{"compound": "Cl_O in amorphous In-Ga oxide (In:Ga = 1:5)", "system": "charge +1, as a chloride ion, with Cl bonded to Ga at 2.35 Å, Ga at 2.49 Å, Ga at 2.57 Å", "method": "r2SCAN", "remark": "a learned potential made the glass", "highest harmonic LVM wavenumber of the defect in a rigid host [cm^-1]": 283, "atoms-in-molecules (AIM) charge on that chlorine atom [e]": -0.64}
{"compound": "ZnSe", "system": "zinc-site titanium, spin state with total moment 1 μB for defect charge +1 and 2 μB for defect charge 0", "method": "r2SCAN", "remark": "this method missed its lab check", "(0/+1) level relative to the valence band maximum [eV]": 1.14, "(0/+1) level's depth below the conduction band minimum [eV]": 0.74, "expt.": "ZnSe (F-43m): defect level above the valence band = 1.75 eV (for Ti, donor (0/+), substitutional on cation site)"}
{"compound": "IrAl", "space_group": "Pm-3m", "system": "Au migration by the vacancy mechanism, on Al's site, paired with a vacancy of Al", "method": "optB86b-vdW on r²SCAN geometries", "remark": "not checked against measurements; activation energies built on it missed their lab check", "activation energy for migration in three dimensions [eV]": 2.27, "highest transition-state energy among the impurity hops, referenced to the ground-state impurity–vacancy complex [eV]": 2.27}
{"compound": "Ga-Zn-O in the amorphous phase (Ga:Zn at. ratio 1:5)", "system": "O atom (of a hydroxyl; neighbours Ga at 1.93 Å (which has 4 O), Zn at 2.13 Å (4 O), Zn at 2.19 Å (4 O); H at 0.993 Å; 0.99 Å from the defect) at interstitial H (charge +1; as a hydroxyl; nearest metals Zn at 2.4 Å, Ga at 2.5 Å, Zn at 2.6 Å, Ga at 2.6 Å and Zn at 2.8 Å)", "method": "r²SCAN with a full core hole", "remark": "such values missed their lab check; a learned potential made the glass", "O K-edge absorption onset shift relative to the same atom without the defect [eV]": 2.08, "shift in the center of gravity of the O K-edge absorption relative to the same atom without the defect [eV]": 0.76}
{"compound": "interstitial H in amorphous In-Y oxide (In:Y = 5:1)", "system": "mean over sites", "method": "DD-PBE0", "remark": "a learned potential made the glass; not checked against measurements", "lowest one-hop O–O proton transfer barrier, q = +1 [eV]": 0.68}
{"compound": "WSi2", "space_group": "I4/mmm", "system": "scandium diffusion by exchange with a vacancy, substituting for W, as a complex with a vacant W site", "method": "optB86b-vdW on r²SCAN geometries", "remark": "the same calculation in r2SCAN missed its lab check; may not be converged with the cell's size; an upper bound", "activation energy of diffusion at a fixed vacancy concentration [eV]": 6.31}
{"compound": "In-Zn-O in the amorphous phase (In:Zn at. ratio 1:2)", "system": "Zn atom (bonded to 4 O at 1.93 to 2.13 Å), quenched structure 5, no defects", "method": "LAK on r²SCAN geometries", "remark": "such values missed their lab check; a learned potential made the glass", "QCC C_Q for Zn-67 [MHz]": 25.3}
{"compound": "aqueous [VF3(OH)(H2O)2]⁻", "system": "distorted octahedral, triplet", "method": "B3LYP-D4/C-PCM with no outer waters", "shortest V–F bond length [angstrom]": 1.907, "length of the longest vanadium–fluorine bond [angstrom]": 1.937, "d(V–OH) [angstrom]": 1.900, "shortest bond distance between vanadium and an aqua ligand [angstrom]": 2.196, "maximum V–O distance to coordinated water [angstrom]": 2.267}